DFT results

Compound & Case & Method & Remark & Result \\
\hline
interstitial H atom at the asymmetric Σ75 interface joining (3 -4 0) and (2 -11 10) faces of fcc Cu grains, 52.2° misorientation & site at rank 1 of 151 in descending stability according to a machine-learned interatomic potential, solute atoms per area 1.04 nm⁻² & DFT (PBEsol) & not checked against measurements; may depend on the cell's size & segregation energy, E$_{seg}$ = E(segregated) − E(most stable site in bulk Cu) -0.23 eV \\
S diffusion along the coincidence interface of Cu(111) with β-Si3N4(0001) & commensurate 9:1 interface supercell, rotated 0°, Si$_3$N$_4$ strained -0.3%/-0.3% & DFT (PBEsol) & the same calculation in r2SCAN missed its lab check; an idealized interface & E$_{segr}$ vs the solute in its ground-state site in bulk Cu (<0 = bound) -0.56 eV \\